Computed values

| formula | space group | system | theory | remark | result |
|---|---|---|---|---|---|
| TiFeBiPbO₆ | Imm2 | - | DFT-r2SCAN | - | longest distance from Pb to its first shell of neighbours 2.796 Å |
| ordered PbZr₀.₅Ti₀.₅O₃ | Pmm2 | +1% biaxial strain in the (010) plane | DFT-PBEsol | - | longest distance from Pb to its first shell of neighbours 2.909 Å; strain normal to the (010) plane -0.693 % |
| cerussite (lead carbonate) | - | -1% biaxial strain in the (001) plane | DFT-PBE | - | longest distance from Pb to its first shell of neighbours 2.776 Å; strain normal to the (001) plane 1.122 % |
| Ca3PbF8 | Cmmm | +1.5% biaxial strain in the (001) plane | DFT-PBE | - | longest distance from Pb to its first shell of neighbours 2.567 Å; strain normal to the (001) plane -1.465 % |
| SnPb₂S₂Se | Imm2 | +2% uniaxial strain along [100], other dimensions held | DFT-PBEsol | doubtful | longest distance from Pb to its first shell of neighbours 3.087 Å |
| PbGe₃Si₂N₈ | Pm | -3.6% uniaxial strain along [010] | DFT-PBE | - | longest distance from Pb to its first shell of neighbours 2.172 Å; mean transverse strain 0.618 % |
| Pb₂MgS₂Se | Imm2 | +1% biaxial strain in the (100) plane | DFT-PBE | - | longest distance from Pb to its first shell of neighbours 3.174 Å; strain normal to the (100) plane -0.651 % |
| Pb3CdTe4 | Imma | - | DFT-r2SCAN | - | longest distance from Pb to its first shell of neighbours 3.402 Å |
| PbGeSSe | Pmc21 | -1.5% biaxial strain in the (010) plane | DFT-PBEsol | - | longest distance from Pb to its first shell of neighbours 3.551 Å; strain normal to the (010) plane 1.757 % |
| Ti₂PbBaO₆ | Pm | -1% biaxial strain in the (001) plane | DFT-PBEsol | - | longest distance from Pb to its first shell of neighbours 2.632 Å; strain normal to the (001) plane 0.692 % |
| NbLaPb₂O₆ | Pmm2 | -1% uniaxial strain along [001] | DFT-PBEsol | - | longest distance from Pb to its first shell of neighbours 2.784 Å; mean transverse strain 0.221 % |
| PbHgAuP₂ | Cm | -3.6% uniaxial strain along [001] | DFT-PBEsol | - | longest distance from Pb to its first shell of neighbours 3.781 Å; mean transverse strain 1.235 % |
| lead sesquioxide | Cmcm | +2% uniaxial strain along [100] | DFT-PBEsol | - | longest distance from Pb to its first shell of neighbours 2.908 Å; mean transverse strain -0.468 % |
| TiPbBa₂O₆ | Pmm2 | -3.6% uniaxial strain along [100] | DFT-r2SCAN | - | longest distance from Pb to its first shell of neighbours 2.220 Å; mean transverse strain 1.251 % |